Calculations on cubic ZnS (F-43m) with Br at 1.56% of the S positions and a dopant density of 4.0 × 10²⁰ /cm³ (neutral dopants arranged periodically, fixed undoped r2SCAN cell, without spin-orbit interaction) with TASK on r²SCAN geometries (remark: not checked against measurements) yield a ratio of free-electron concentration to dopant concentration of 1.
Calculations on Ge-doped InGaZnO4 (R3m, 4% of Ga sites, 4.9×10²⁰ cm⁻³) (Ga/Zn layer-ordered crystal, periodic neutral dopants, pristine r2SCAN cell, no SOC) with TASK on r²SCAN geometries (remark: not checked against measurements) yield a ratio of free-electron concentration to dopant concentration of 1.
With HSE06 on r²SCAN geometries, we obtain for Si3Ge (P-4m2) with Bi on 3.12% of the Ge sites (3.8×10²⁰ cm⁻³) (ordered alloy, periodic array of neutral dopants, at the undoped r2SCAN lattice, no spin-orbit coupling) (remark: not checked against measurements) a ratio of free-electron concentration to dopant concentration of 1 and a computed band gap of the pristine host of 0.905 eV.
With LAK on r²SCAN geometries, we obtain for cubic ZnS (F-43m) with Br on 3.12% of the S sites (8.0×10²⁰ cm⁻³) (periodic array of neutral dopants, at the undoped r2SCAN lattice, no spin-orbit coupling) (remark: not checked against measurements) a ratio of free-electron concentration to dopant concentration of 1.
With TASK on r²SCAN geometries, we obtain for InSb (F-43m) with S replacing 1.56% of the Sb atoms (2.3×10²⁰ cm⁻³) (non-SOC calculation, ordered array of charge-neutral dopants, undoped r2SCAN+rVV10 cell parameters) (remark: not checked against measurements) a ratio of free-electron concentration to dopant concentration of 1.
With LAK on r²SCAN geometries, we obtain for W-doped InGaZnO4 (R3m, 4% of In sites, 4.9×10²⁰ cm⁻³) (Ga and Zn in separate layers, periodic neutral dopants, undoped r2SCAN lattice, site symmetry 3m, no SOC) (remark: not checked against measurements; one dopant per cell can't show mixed charge states; dopant states pin the Fermi level, so the carrier count is an estimate) a ratio of free-electron concentration to dopant concentration of 0.63.
With r²SCAN, we obtain for cubic BN (F-43m) with Se on 6.25% of the N sites (5.3×10²¹ cm⁻³) (periodic array of neutral dopants, at the undoped r2SCAN lattice, no spin-orbit coupling) (remark: not checked against measurements) a ratio of free-electron concentration to dopant concentration of 1.
With LAK on r²SCAN geometries, we obtain for rutile GeO2 (P42/mnm) with a 1.04% H fraction on the O sublattice (7.5×10²⁰ cm⁻³) (neutral dopants arranged periodically, fixed undoped r2SCAN cell, without spin-orbit interaction) (remark: not checked against measurements) a ratio of free-electron concentration to dopant concentration of 1.
Calculations on Ce-doped InGaZnO4 (R3m, 11.1% of In sites substituted, 1.4×10²¹ cm⁻³) (Ga/Zn layer-ordered crystal, periodic neutral dopants, pristine r2SCAN cell, no SOC) with LAK on r²SCAN geometries (remark: not checked against measurements; one dopant per cell can't show mixed charge states; dopant states pin the Fermi level, so the carrier count is an estimate) yield a ratio of free-electron concentration to dopant concentration of 0.31.
With LAK on r²SCAN geometries, we obtain for cubic SrTiO3 (Pm-3m) with Sb on 3.7% of the Ti sites (6.2×10²⁰ cm⁻³) (periodic array of neutral dopants, at the undoped r2SCAN lattice, no spin-orbit coupling) (remark: not checked against measurements; forms that distort the whole host were lower) a ratio of free-electron concentration to dopant concentration of 1.
With HSE06 on r²SCAN geometries, we obtain for InN (P63mc) with Si on 6.25% of the In sites (2.0×10²¹ cm⁻³) (periodic array of neutral dopants, at the undoped r2SCAN lattice, no spin-orbit coupling) (remark: not checked against measurements) a ratio of free-electron concentration to dopant concentration of 1 and a computed band gap of the pristine host of 0.668 eV.
Calculations on cubic ZnS (F-43m) with Al at 3.12% of the Zn positions and a dopant density of 8.0 × 10²⁰ /cm³ (neutral dopants arranged periodically, fixed undoped r2SCAN cell, without spin-orbit interaction) with LAK on r²SCAN geometries (remark: not checked against measurements) yield a ratio of free-electron concentration to dopant concentration of 1.
Calculations on InGaZnO4 (R3m) with W on 4% of the Zn sites (4.9×10²⁰ cm⁻³) (crystal with Ga and Zn in separate layers, periodic array of neutral dopants, at the undoped r2SCAN lattice, site symmetry 3m, no spin-orbit coupling) with r²SCAN (remark: not checked against measurements; one dopant per cell can't show mixed charge states) yield a ratio of free-electron concentration to dopant concentration of 2.
Calculations on Zn2SnO4 (P4122) with F on 3.12% of the O sites (1.5×10²¹ cm⁻³) (periodic array of neutral dopants, site beside 3 Zn and 1 Sn, at the undoped r2SCAN lattice, site symmetry 1, no spin-orbit coupling) with LAK on r²SCAN geometries (remark: not checked against measurements; another form is close in energy, and other methods may prefer it) yield a ratio of free-electron concentration to dopant concentration of 1.
Calculations on Ti-doped InGaZnO4 (R3m, 4% of In sites, 4.9×10²⁰ cm⁻³) (Ga/Zn layer-ordered crystal, periodic neutral dopants, pristine r2SCAN cell, no SOC) with TASK on r²SCAN geometries (remark: not checked against measurements; one dopant per cell can't show mixed charge states; dopant states pin the Fermi level, so the carrier count is an estimate) yield a ratio of free-electron concentration to dopant concentration of 0.84.
Calculations on BAs (F-43m) with Ge replacing 1.56% of the B atoms (5.7×10²⁰ cm⁻³) (neutral dopants arranged periodically, fixed undoped r2SCAN cell, without spin-orbit interaction) with TASK on r²SCAN geometries (remark: not checked against measurements) yield a ratio of free-electron concentration to dopant concentration of 1.